| Compound | Case | Functional | Remark | Si-Cl separation at the saddle point (bond formed in the reaction) [angstrom] | Lower bound on the imaginary frequency of the first-order saddle point [1/cm] |
|---|---|---|---|---|---|
| Cl-terminated Si(100)-(2×1), one Cl per dimer atom | etch step Cl(g) → Cl (on its neighbour Si), with none of the surface's bonds parted (the first reaction of Cl• near the C-Si back bond of (*Si)2(*SiCl)CCl; C in place of the reacting Si atom), 1.18 nm² cell | r²SCAN+rVV10 | its electronic state is in doubt; the etchant has already bound at the start; the saddle may be that of another motion | 2.53 | 154 |